formula; symmetry; case; functional; remark; result
amorphous HfO2 with 6.7 OH per nm²; -; "surface O atom (bonded to 3 Hf, and to Hf of the adsorbate; 3.6 Å below the adsorbate-free surface's top heavy atom; one of 2 alike) beside intact adsorbed Hf(OMe)4, coverage 0.84 per nm²"; r2SCAN on r2SCAN+rVV10 geometries; one small patch, and a learned potential made the glass; "Bader charge of O (ground state) -1.34 e; Bader charge of O (with the core hole, counting its charge) -0.81 e; range of the initial-state O 1s shifts over the like atoms (highest less lowest) 0.14 eV"
a-MoO3 with 4.1 OH/nm² (Mo native oxide model); -; reaction MoO2Br2 → MoO2Br* + Br*, 1.46 nm² surface unit cell; optB88-vdW//r2SCAN+rVV10; "r2SCAN+rVV10 missed its lab check on barriers; from a constrained structure, not a true saddle; one patch of a glass that a learned potential made"; "activation barrier (from the adsorbed state) 0.56 eV; transition-state energy (relative to the separated reactants) -0.43 eV"
ferroelectric o-phase (Pca21) Hf0.5Zr0.5O2 (001) layer between two grounded N-terminated TaN (111) contacts; -; 8 cation planes thick, ordered alloy, rock-salt TaN strained to fit the film, abrupt single-domain model, polarization counted from cubic fluorite, polarity named as it started, planes counted from the interface that the polarization points away from; r2SCAN+rVV10; "not checked against measurements; the film didn't stay uniform, so its phase and any polarization are only the starting ones; an electrode reconstructed"; "density of states at the Fermi level in cation plane 1 0.0011 per eV per cation; density of states at the Fermi level in cation plane 2 6.1e-05 per eV per cation; density of states at the Fermi level in cation plane 3 4.6e-06 per eV per cation; density of states at the Fermi level in cation plane 4 5.4e-07 per eV per cation; density of states at the Fermi level in cation plane 5 5.2e-06 per eV per cation; density of states at the Fermi level in cation plane 6 5.1e-05 per eV per cation"
bare amorphous InGaZnO4; -; O atom (bonded to Ru) of intact adsorbed RuO4, coverage 0.86 per nm²; r2SCAN ΔSCF on r2SCAN+rVV10 geometries; "its lab check passed, but had no case like this; one small patch, and a learned potential made the glass"; initial-state part of the O 1s shift (relative to the substrate's own line) 2.63 eV
clean Mo(110) surface; -; inhibitor layer of 1-octanethiol (bound by OctSH → C8H17S* + ½ H2), 1.54 nm² surface unit cell; r2SCAN+rVV10; this method missed its lab check on layers' densities and losses; "reaction energy per added molecule (from 0 to 0.7 per nm²) -3.51 eV; reaction energy per added molecule (from 0.7 to 1.3 per nm²) -3.53 eV; reaction energy per added molecule (from 1.3 to 2 per nm²) -3.13 eV; reaction energy per added molecule (from 2 to 2.6 per nm²) -2.82 eV; reaction energy per added molecule (from 2.6 to 3.3 per nm²) -2.84 eV; reaction energy per added molecule (from 3.3 to 3.9 per nm²) -3.47 eV"
the aqueous cleavage of the Si-N bond of Si(OH)2-NH in the ring Si(OH)2NH(SiH2NH)2 (a cluster model of silicon nitride) by OH⁻; -; 3 further explicit waters, etchant at 1 mol/L, associative path; LC-ωPBE-D3(BJ)/SMD//B3LYP-D4; "this method missed its lab check; ωB97M-V's Si-N barriers are far below those from measured etch rates"; "Gibbs energy barrier at 25 °C (largest rise from the reactants or any minimum reached first) 56.2 kJ/mol; log10 of the Eyring rate per bond in s⁻¹ (25 °C, 1 mol/L of etchant) 2.9"
the gas-phase reaction HfF4(AsH3) → HfF4 + AsH3; -; -; PBE0-D3(BJ); not checked against measurements; "bond dissociation enthalpy at 298 K 29.9 kJ/mol; reaction entropy at 298 K and 1 bar 123 J/(mol K)"
TiN; Fm-3m; Ag migration by the vacancy mechanism, on N's site, paired with a vacancy of N; PBEsol on r2SCAN geometries; "not checked against measurements; activation energies built on it missed their lab check"; "migration barrier (in all three dimensions) 3.55 eV; top of the highest hop in which the guest moves (above the lowest guest-vacancy pair) 2.00 eV"
substitutional nitrogen impurity (N_O) in amorphous In-Ga-Zn-O of composition In:Ga:Zn = 3:2:1; -; fourfold O site in the pristine host, with Ga at 1.97 Å and In at 2.12, 2.19 and 2.22 Å; r²SCAN; "a learned potential made the glass; not checked against measurements, and a related check on crystals missed; one site in one model"; transition level above valence band (+1/-1) 0.66 eV
Ir(cod) adsorbed on Ir(211); -; cod: 1,5-cyclooctadiene; rev-vdW-DF2; -; "net Bader charge on the adsorbate 0.23 e; work function change on adsorption (one adsorbate per 1.09 nm²) -1.06 eV; highest harmonic wavenumber of the adsorbate 2989 cm-1"
GaN (10-10) surface, otherwise clean; -; reaction Cl* + H* → HCl(g) (recombinative desorption) at two top atoms that surface each other across a trough (Ga-Cl and N-H), surface cell area 1.32 nm²; RPBE//r2SCAN+rVV10; "r2SCAN+rVV10 missed its lab check on barriers; no saddle was found"; activation barrier 2.23 eV
isolated palladium adatom on an unsupported 2H-MoS2 monolayer; -; -; rev-vdW-DF2; -; most stable charge with Fermi level in mid gap 0.00 e